Computed values

* NiRhCo<sub>4</sub> (space group P-6m2): r2SCAN+rVV10 energy of formation 0.02 eV per atom
* HfCdF<sub>6</sub> (space group R-3): MACE-MPA-0 (machine-learned potential) shear modulus (Hill average) 14.16 GPa, Young's modulus (Hill average) 31.96 GPa, Poisson's ratio (Hill average) 0.129, longitudinal speed of sound in a polycrystal 2.618 km/s, transverse speed of sound in a polycrystal 1.709 km/s, elastic Debye temperature 215.5 K